Compound, Functional, Minimum Cu-Cu separation [Å]
the Σ3 (111)[1-10] symmetric tilt grain boundary in fcc Cu, DFT (r2SCAN), 2.53